{"formula": "ScCsO2", "sg": "P63/mmc, no. 194", "xc": "r2SCAN meta-GGA", "lowest zone-center optical phonon frequency (negative if imaginary) [cm-1]": 49.23}
{"formula": "CrBiScCuO6", "sg": "Cm, no. 8", "xc": "DFT (PBEsol)", "magnetic moment [μ_B/atom]": 0.1}
{"formula": "MoRe3Se2Te6", "sg": "P3m1, no. 156", "xc": "HSE06 hybrid DFT", "computed band-gap energy [eV]": 0.0}
{"formula": "Ga4In3As7", "sg": "R3m, no. 160", "xc": "DFT (PBEsol)", "formation enthalpy [eV per atom]": -0.2}
{"formula": "ZnTe", "sg": "F-43m", "case": "+0.8% uniaxial strain along [111]", "xc": "DD-r2SCANH", "computed band-gap energy [eV]": 2.4, "experiment": "unstrained ZnTe (sphalerite, F-43m): band gap 2.25 eV (at Γ)"}
{"formula": "PdPtEu4", "sg": "C2/m, no. 12", "xc": "DFT (PBEsol)", "average Eu-site bond length (3 nearest neighbors) [angstrom]": 2.873}
{"formula": "HgMg3S4", "sg": "P-43m, no. 215", "xc": "DFT-LDA", "atomic volume [Å^3/atom]": 22}
{"formula": "AuCuLaMg", "sg": "R3m, no. 160", "case": "in the unit cell of MgLaPtAu", "xc": "vdW-DF-cx", "DOS within ~0.2 eV of E_F [states/eV per atom]": 0.659, "average electron speed at the Fermi level [10⁵ m/s]": 4.953}
{"formula": "W6B3C", "sg": "Amm2", "xc": "MS-B86bl", "DOS within ~0.2 eV of E_F [states/eV per atom]": 0.486}
{"formula": "Cu2BaP4", "sg": "I4/mmm, no. 139", "xc": "r2SCAN+SOC", "DOS within ~0.2 eV of E_F [states/eV per atom]": 0.317}
{"formula": "Mn3V6Ti2Hf", "sg": "Immm, no. 71", "xc": "AM05", "remark": "doubtful: it includes the strain energy of another functional's geometry", "formation enthalpy [eV per atom]": -0.1}
{"formula": "Ti5W", "sg": "R32, no. 155", "xc": "PBEsol+SOC", "DOS within ~0.2 eV of E_F [states/eV per atom]": 1.348}